Calculated properties

Task: estimate the r²SCAN+rVV10 result for orthorhombic ordered RbI₀.₈Cl₀.₂ [Immm].
Answer: Rb 4p electron count per atom (filled states) 6.0, rubidium 4p band centre (filled states only, valence band top at zero) -9.39 eV, I 5p electron count per atom (filled states) 5.7, iodine 5p band centre (filled states only, valence band top at zero) -0.49 eV, Cl 3p electron count per atom (filled states) 5.8 and chlorine 3p band centre (filled states only, valence band top at zero) -1.25 eV

Task: estimate the r²SCAN result for orthorhombic Ca₂NiPtSn₄ [Amm2].
Answer: Ni 3d electron count per atom (filled states) 9.0, EF-referenced center of mass of the occupied Ni 3d partial DOS -1.96 eV, Pt 5d electron count per atom (filled states) 9.1, EF-referenced center of mass of the occupied Pt 5d partial DOS -3.87 eV, Sn 5s electron count per atom (filled states) 1.6 and EF-referenced center of mass of the occupied Sn 5s partial DOS -7.62 eV

Task: estimate the r²SCAN result for monoclinic Sc₅S₇ [C2/m].
Answer: Sc 3d electron count per atom (filled states) 1.7, S 3p electron count per atom (filled states) 4.8 and EF-referenced center of mass of the occupied S 3p partial DOS -4.33 eV

Task: estimate the r²SCAN+rVV10 result for triclinic C₆H₅O₇PSSn₂ [P-1].
Answer: C 2p electron count per atom (filled states) 2.9, carbon 2p band centre (filled states only, valence band top at zero) -4.63 eV, P 3p electron count per atom (filled states) 1.3, phosphorus 3p band centre (filled states only, valence band top at zero) -6.05 eV, O 2p electron count per atom (filled states) 4.9 and oxygen 2p band centre (filled states only, valence band top at zero) -3.71 eV

Q: What does r²SCAN+rVV10 give for monoclinic Sn₆SeS₅ [C2/m]?
A: The Sn 5s electron count per atom (filled states) is 1.9, the EF-referenced center of mass of the occupied Sn 5s partial DOS is -6.33 eV, the Sn 5p electron count per atom (filled states) is 1.7, the Se 4p electron count per atom (filled states) is 4.5, the EF-referenced center of mass of the occupied Se 4p partial DOS is -3.87 eV and the S 3p electron count per atom (filled states) is 4.6.

Task: estimate the r²SCAN result for CdCrSnS4 [Imma].
Answer: Cd 4d electron count per atom (filled states) 10, EF-referenced center of mass of the occupied Cd 4d partial DOS -9.70 eV, Cr 3d electron count per atom (filled states) 4.7, EF-referenced center of mass of the occupied Cr 3d partial DOS -3.34 eV, Sn 5s electron count per atom (filled states) 1.5 and EF-referenced center of mass of the occupied Sn 5s partial DOS -7.28 eV

Q: What does r²SCAN give for La2Ni2GeSi [P4mm]?
A: The La 5d electron count per atom (filled states) is 2.3, the EF-referenced center of mass of the occupied La 5d partial DOS is -2.22 eV, the La 4f electron count per atom (filled states) is 0.2, the EF-referenced center of mass of the occupied La 4f partial DOS is -1.96 eV, the Ni 3d electron count per atom (filled states) is 8.8 and the EF-referenced center of mass of the occupied Ni 3d partial DOS is -2.08 eV.

Task: estimate the r²SCAN result for orthorhombic tungsten diphosphide.
Answer: W 5d electron count per atom (filled states) 5.2, EF-referenced center of mass of the occupied W 5d partial DOS -3.48 eV, P 3p electron count per atom (filled states) 3.4 and EF-referenced center of mass of the occupied P 3p partial DOS -4.87 eV

Task: estimate the r²SCAN result for hexagonal HfTiCSb [P-6m2].
Answer: Hf 5d electron count per atom (filled states) 3.1, Ti 3d electron count per atom (filled states) 2.9, EF-referenced center of mass of the occupied Ti 3d partial DOS -2.48 eV, C 2p electron count per atom (filled states) 3.4, EF-referenced center of mass of the occupied C 2p partial DOS -3.66 eV and Sb 5s electron count per atom (filled states) 1.6

Q: What does r²SCAN give for monoclinic Ga(SO₄)F [C2/c]?
A: The O 2p electron count per atom (filled states) is 4.8, the oxygen 2p band centre (filled states only, valence band top at zero) is -2.91 eV, the F 2p electron count per atom (filled states) is 5.6 and the fluorine 2p band centre (filled states only, valence band top at zero) is -3.23 eV.

Q: What does r²SCAN+rVV10 give for C12H10CoN8 [P-1]?
A: The Co 3d electron count per atom (filled states) is 7.3, the cobalt 3d band centre (filled states only, valence band top at zero) is -2.01 eV, the C 2p electron count per atom (filled states) is 2.6, the carbon 2p band centre (filled states only, valence band top at zero) is -5.65 eV, the N 2p electron count per atom (filled states) is 3.3 and the nitrogen 2p band centre (filled states only, valence band top at zero) is -5.32 eV.

Task: estimate the r²SCAN result for hexagonal MnTa₃S₆ [P6₃22].
Answer: Mn 3d electron count per atom (filled states) 5.3, EF-referenced center of mass of the occupied Mn 3d partial DOS -3.36 eV, Ta 5d electron count per atom (filled states) 4.0, S 3p electron count per atom (filled states) 4.5 and EF-referenced center of mass of the occupied S 3p partial DOS -4.12 eV

Q: What does r²SCAN+U give for rhombohedral manganese metastannate [R-3c]?
A: The Mn 3d electron count per atom (filled states) is 5.2, the manganese 3d band centre (filled states only, valence band top at zero) is -2.26 eV, the Sn 5s electron count per atom (filled states) is 0.6, the tin 5s band centre (filled states only, valence band top at zero) is -7.25 eV, the Sn 5p electron count per atom (filled states) is 0.9 and the tin 5p band centre (filled states only, valence band top at zero) is -4.73 eV.

Q: What does r²SCAN give for tetragonal YAcCo₄B₄ [P4/mmm]?
A: The Co 3d electron count per atom (filled states) is 7.8, the EF-referenced center of mass of the occupied Co 3d partial DOS is -2.38 eV, the B 2p electron count per atom (filled states) is 2.5 and the EF-referenced center of mass of the occupied B 2p partial DOS is -3.49 eV.

Task: estimate the r²SCAN result for Ni3Sn-type Sc₃In.
Answer: Sc 3d electron count per atom (filled states) 1.8, EF-referenced center of mass of the occupied Sc 3d partial DOS -1.09 eV, In 5s electron count per atom (filled states) 1.2, EF-referenced center of mass of the occupied In 5s partial DOS -5.89 eV, In 5p electron count per atom (filled states) 2.9 and EF-referenced center of mass of the occupied In 5p partial DOS -1.91 eV

Task: estimate the r²SCAN+rVV10 result for tetragonal Li₂BaSnTe₄ [I-42m].
Answer: Ba 5p electron count per atom (filled states) 6.0, barium 5p band centre (filled states only, valence band top at zero) -13.19 eV, Sn 5s electron count per atom (filled states) 1.4, tin 5s band centre (filled states only, valence band top at zero) -7.88 eV, Sn 5p electron count per atom (filled states) 2.3 and Te 5s electron count per atom (filled states) 1.8

Task: estimate the r²SCAN result for orthorhombic TaNb₁₂In₃ [Pmmm].
Answer: In 5p electron count per atom (filled states) 2.3 and EF-referenced center of mass of the occupied In 5p partial DOS -2.52 eV

Task: estimate the r²SCAN+rVV10 result for monoclinic NaBeInBr₄ [P2₁/m].
Answer: In 5s electron count per atom (filled states) 1.9, indium 5s band centre (filled states only, valence band top at zero) -2.10 eV, In 5p electron count per atom (filled states) 0.7, Br 4p electron count per atom (filled states) 5.4 and bromine 4p band centre (filled states only, valence band top at zero) -2.24 eV

Q: What does r²SCAN+U give for Ra2NbVO6 [I4/mmm]?
A: The Nb 4d electron count per atom (filled states) is 2.7, the niobium 4d band centre (filled states only, valence band top at zero) is -4.45 eV, the V 3d electron count per atom (filled states) is 3.1, the vanadium 3d band centre (filled states only, valence band top at zero) is -2.06 eV, the O 2p electron count per atom (filled states) is 5.1 and the oxygen 2p band centre (filled states only, valence band top at zero) is -3.13 eV.

Task: estimate the r²SCAN result for orthorhombic Fe₆CoPt₅ [Immm].
Answer: Fe 3d electron count per atom (filled states) 6.5, EF-referenced center of mass of the occupied Fe 3d partial DOS -3.35 eV, Co 3d electron count per atom (filled states) 7.8, EF-referenced center of mass of the occupied Co 3d partial DOS -2.33 eV, Pt 5d electron count per atom (filled states) 9.1 and EF-referenced center of mass of the occupied Pt 5d partial DOS -3.86 eV

Q: What does r²SCAN give for monoclinic ZnAt₂O₆ [P2₁]?
A: The Zn 3d electron count per atom (filled states) is 9.9, the zinc 3d band centre (filled states only, valence band top at zero) is -4.15 eV, the At 6p electron count per atom (filled states) is 2.0, the astatine 6p band centre (filled states only, valence band top at zero) is -5.13 eV, the O 2p electron count per atom (filled states) is 5.0 and the oxygen 2p band centre (filled states only, valence band top at zero) is -2.48 eV.

Q: What does r²SCAN+rVV10 give for triclinic C₆H₁₀N₄O₈S₂Zn [P-1]?
A: The Zn 3d electron count per atom (filled states) is 10, the zinc 3d band centre (filled states only, valence band top at zero) is -3.78 eV, the C 2p electron count per atom (filled states) is 2.8, the carbon 2p band centre (filled states only, valence band top at zero) is -4.38 eV, the O 2p electron count per atom (filled states) is 4.9 and the oxygen 2p band centre (filled states only, valence band top at zero) is -3.19 eV.

Task: estimate the r²SCAN result for YAgTe2O8 [I-4].
Answer: Te 5p electron count per atom (filled states) 1.3, tellurium 5p band centre (filled states only, valence band top at zero) -6.09 eV, O 2p electron count per atom (filled states) 5.0 and oxygen 2p band centre (filled states only, valence band top at zero) -3.63 eV

Task: estimate the r²SCAN result for tetragonal Gd₄Si₂O₇Se₃ [I4₁/amd].
Answer: O 2p electron count per atom (filled states) 5.0, oxygen 2p band centre (filled states only, valence band top at zero) -4.92 eV, Se 4p electron count per atom (filled states) 4.7 and selenium 4p band centre (filled states only, valence band top at zero) -1.75 eV

Q: What does r²SCAN+rVV10 give for triclinic C₁₃H₃BBr₆F₂N₂S [P-1]?
A: The C 2p electron count per atom (filled states) is 2.6, the carbon 2p band centre (filled states only, valence band top at zero) is -5.45 eV, the H 1s electron count per atom (filled states) is 0.7, the hydrogen 1s band centre (filled states only, valence band top at zero) is -6.98 eV, the B 2p electron count per atom (filled states) is 1.1 and the boron 2p band centre (filled states only, valence band top at zero) is -7.33 eV.

Q: What does r²SCAN give for trigonal Sc₃AuZn₂ [P-3m1]?
A: The Sc 3d electron count per atom (filled states) is 2.1, the EF-referenced center of mass of the occupied Sc 3d partial DOS is -1.88 eV, the Au 5d electron count per atom (filled states) is 9.5, the EF-referenced center of mass of the occupied Au 5d partial DOS is -5.31 eV, the Zn 3d electron count per atom (filled states) is 9.9 and the EF-referenced center of mass of the occupied Zn 3d partial DOS is -7.34 eV.

Q: What does r²SCAN+rVV10 give for rhombohedral CdIn₄As₄Se [R3m]?
A: The Cd 4d electron count per atom (filled states) is 10, the cadmium 4d band centre (filled states only, valence band top at zero) is -8.51 eV, the In 5s electron count per atom (filled states) is 1.0, the indium 5s band centre (filled states only, valence band top at zero) is -5.94 eV, the In 5p electron count per atom (filled states) is 1.7 and the As 4s electron count per atom (filled states) is 1.5.

Task: estimate the r²SCAN result for NbPt12Sn3 [P4/mmm].
Answer: Sn 5p electron count per atom (filled states) 2.5 and EF-referenced center of mass of the occupied Sn 5p partial DOS -5.66 eV

Q: What does r²SCAN give for PbRhIO6 [P312]?
A: The Pb 6s electron count per atom (filled states) is 1.9, the lead 6s band centre (filled states only, valence band top at zero) is -5.98 eV, the Pb 6p electron count per atom (filled states) is 0.7, the lead 6p band centre (filled states only, valence band top at zero) is -4.56 eV, the Rh 4d electron count per atom (filled states) is 7.2 and the rhodium 4d band centre (filled states only, valence band top at zero) is -2.32 eV.

Q: What does r²SCAN give for orthorhombic Zr₄GeC₂ [Cmcm]?
A: The C 2p electron count per atom (filled states) is 3.3 and the EF-referenced center of mass of the occupied C 2p partial DOS is -2.94 eV.

Q: What does r²SCAN give for triclinic AgPbAsO₄ [P-1]?
A: The Ag 4d electron count per atom (filled states) is 9.8, the silver 4d band centre (filled states only, valence band top at zero) is -2.36 eV, the Pb 6s electron count per atom (filled states) is 1.8, the lead 6s band centre (filled states only, valence band top at zero) is -5.82 eV, the Pb 6p electron count per atom (filled states) is 1.0 and the lead 6p band centre (filled states only, valence band top at zero) is -3.74 eV.

Q: What does r²SCAN+rVV10 give for C12H12N2O2 [C2/c]?
A: The N 2p electron count per atom (filled states) is 2.4 and the nitrogen 2p band centre (filled states only, valence band top at zero) is -6.99 eV.